crystal	symmetry	method	net magnetization [Bohr magnetons per atom]
FeNa3O3	P21/c, No. 14	PBE+U	0.00